Computed values

Formula & Symmetry & System & Functional & Surface energy γ [J m-2] & measured \\
\hline
Na2ClF & P4/mmm, #123 & (110) slab, 13.3 Å film & DFT (PBE) & 0.0 & - \\
MgZnO2 & P4/mmm & (110) surface, 4.2 Å film & PET-OMAD-S (machine-learned potential) & 0.8 & - \\
TaVRu2 & P4/mmm & (110) surface, 6.2 Å film & DFT (PBEsol) & 2.9 & - \\
α-Ti & - & (11-20) slab, 4.4 Å film & DFT (PBE) & 1.9 & Ti (P63/mmc): mean surface energy 1.7 J/m² \\